Calculated properties

PbTiN2 (space group P4/nmm) by rSCAN (remark: doubtful: it includes the strain energy of another functional's geometry) → energy of formation -0.79 eV per atom
MgAg2 (space group Cmcm) by DFT (r2SCAN) (remark: doubtful: it includes the strain energy of another functional's geometry) → energy of formation -0.15 eV per atom
Ge$_{3}$C (space group P3m1) by revTPSS (remark: doubtful: it includes the strain energy of another functional's geometry) → energy of formation 0.51 eV per atom
BaY$_{2}$Zr (space group P-6m2) by DFT (r2SCAN) (remark: doubtful: it includes the strain energy of another functional's geometry) → energy of formation 0.27 eV per atom
Ta$_{3}$Nb$_{3}$Si$_{2}$ (space group R32) by MACE-MPA-0 (machine-learned potential) → energy of formation -0.37 eV per atom
HfZrS$_{4}$ (space group Pmmn) by DFT (PBE) → energy of formation -1.32 eV per atom
Ta2Mo2S7Se (space group P3m1) by PBE+D3(BJ) → energy of formation -1.05 eV per atom
BaCaHf$_{2}$O$_{6}$ (space group Pmm2) by DFT (PBE) → energy of formation -3.35 eV per atom
Cd$_{2}$Si$_{2}$As$_{3}$I$_{3}$ (space group Cm) by DFT (LDA) → energy of formation -0.21 eV per atom
Pt$_{7}$NiGe$_{4}$Si$_{4}$ (space group Pm) by AM05 (remark: doubtful: it includes the strain energy of another functional's geometry) → energy of formation -0.53 eV per atom
NaCuInS$_{3}$ (space group Imm2) by PBE+D3(BJ) (remark: doubtful: it includes the strain energy of another functional's geometry) → energy of formation -0.48 eV per atom
TaNbVSi$_{6}$ (space group P2) by DFT (PBE) → energy of formation -0.49 eV per atom
NiCuAl$_{2}$ (space group P4mm) by DFT (LDA) (remark: doubtful: it includes the strain energy of another functional's geometry) → energy of formation -0.34 eV per atom
Mg$_{4}$CdO$_{5}$ (space group Immm) by PBE+D3 → energy of formation -2.41 eV per atom
TiNbO$_{4}$ (space group I4$_{1}$/a) by DFT (r2SCAN) → energy of formation -2.98 eV per atom
NiZrP2 (space group P4/nmm) by DFT (PBE) → energy of formation -0.98 eV per atom
Sn$_{2}$GeSi (space group C2/m) by DFT (PBE) → energy of formation 0.10 eV per atom
AgZnN (space group P63/mmc) by DFT (PBE) → energy of formation 0.53 eV per atom
NiCuAl3 (space group I4mm) by PET-OMat-S (machine-learned potential) → energy of formation -0.30 eV per atom
PbSiGe2 (space group Cm) by PET-OMat-S (machine-learned potential) → energy of formation 0.21 eV per atom
W10GeSi5 (space group Fmm2) by DFT (PBEsol) → energy of formation -0.17 eV per atom
zinc-blende AlAs (space group F-43m) by DFT (PBE) → energy of formation -0.49 eV per atom [experimental value: formation enthalpy = -27.8 kcal/mol (298 K)]
Ba$_{2}$TiPbO$_{6}$ (space group P4/mmm) by AM05 (remark: doubtful: it includes the strain energy of another functional's geometry) → energy of formation -2.44 eV per atom
L12-ordered Au$_{3}$Ag by DFT (PBEsol) → energy of formation -0.05 eV per atom
Al4HfGeSi2O14 (space group Cm) by DFT (r2SCAN) → energy of formation -3.07 eV per atom
CoZnTe$_{2}$ (space group R-3m) by DFT (PBE) → energy of formation 0.02 eV per atom
Pb$_{3}$Ti$_{2}$O$_{7}$ (space group I4/mmm) by DFT (r2SCAN) → energy of formation -2.27 eV per atom
monoclinic HfO$_{2}$ by PW91 → energy of formation -3.67 eV per atom [experimental value: formation enthalpy = -3.9547 eV/atom (monoclinic, 298 K)]
cubic KPbCl$_{3}$ by vdW-DF-cx → energy of formation -1.74 eV per atom
Al$_{4}$AsSb$_{3}$ (space group Amm2) by PBE+D3(BJ) → energy of formation -0.16 eV per atom
SnTiS2Se2, sheet by DFT (LDA) (remark: doubtful: it includes the strain energy of another functional's geometry) → energy of formation -0.73 eV per atom
Ag$_{3}$Zn$_{3}$InSn (space group Pm) by DFT (LDA) (remark: doubtful: it includes the strain energy of another functional's geometry) → energy of formation 0.06 eV per atom